Calculations on N on O's site next to interstitial Cu in α-quartz SiO2 (P3221) (in its lowest form at each charge) with HSE06 (remark: not checked against measurements) yield an ε(+1/0) − E<sub>v</sub> of 2.91 eV, a dε(+1/0)/dP, referenced to the VBM of 36 meV/GPa and a pressure coefficient of E<sub>C</sub> − ε(+1/0) of 69 meV/GPa.